Computed values

Calculations on Si2Cl6 adsorbed on Ni/Si-terminated NiSi(111) precovered with 1.3 iPr-amd per nm² (1.54 nm² cell, iPr-amd: N,N'-diisopropylacetamidinate) with optB88-vdW//rev-vdW-DF2 (remark: the same calculation in rev-vdW-DF2 missed its lab check on clean surfaces; the clean surface's cell may differ in width) yield a weakening of adsorption relative to the clean surface (positive if weaker) of -0.16 eV.
Calculations on HCOO on EtCp-precovered Rh(211) (1.7 EtCp/nm²) (1.78 nm² surface supercell) with RPBE//rev-vdW-DF2 (remark: the same calculation in rev-vdW-DF2 missed its lab check on clean surfaces; the clean surface's cell may differ in width) yield a weakening of adsorption relative to the clean surface (positive if weaker) of -0.12 eV.
With rev-vdW-DF2, we obtain for H2 adsorbed on Ru(0001) precovered with 2.5 (MeCp) per nm² (1.59 nm² cell) (remark: this method missed its lab check on clean surfaces; an adsorbed state may be short-lived; it may split as it lands; the clean surface's cell may differ in width) a weakening of adsorption relative to the clean surface (positive if weaker) of 0.17 eV.
With r2SCAN+rVV10//rev-vdW-DF2, we obtain for HI on I/Mo(321) at an I precoverage of 5.4 atoms/nm² (1.11 nm² surface supercell) (remark: the same calculation in rev-vdW-DF2 missed its lab check on clean surfaces; it binds differently on the clean surface) a weakening of adsorption relative to the clean surface (positive if weaker) of 0.77 eV.
Calculations on Ir(C2H4)2(acac) adsorbed on Ir(211) precovered with 7.7 O per nm² (1.82 nm² cell, acac: acetylacetonate) with rev-vdW-DF2 (remark: this method missed its lab check on clean surfaces; it may split as it lands) yield a weakening of adsorption relative to the clean surface (positive if weaker) of 1.04 eV.
With r2SCAN+rVV10//rev-vdW-DF2, we obtain for SiH3SiH2SiH2 adsorbed on Si-terminated Mo3Si(110) precovered with 5.9 I per nm² (1.35 nm² cell) (remark: the same calculation in rev-vdW-DF2 missed its lab check on clean surfaces; an adsorbate has partly split) a weakening of adsorption relative to the clean surface (positive if weaker) of 2.42 eV.
With r2SCAN+rVV10//rev-vdW-DF2, we obtain for HI on Al-terminated θ-CuAl2(001) with 19.2 preadsorbed H atoms per nm² (1.46 nm² surface supercell) (remark: the same calculation in rev-vdW-DF2 missed its lab check on clean surfaces; the surface itself rearranges; an adsorbed state may be short-lived) a weakening of adsorption relative to the clean surface (positive if weaker) of 0.06 eV.